Computed values

Compound & Space group & Method & Formation energy [eV atom⁻¹] \\
\hline
SrMn$_2$P$_2$F & No. 139 & r2SCAN & -1.66 \\
NaCa$_2$Pd$_3$As$_3$ & No. 187 & r2SCAN & -0.84 \\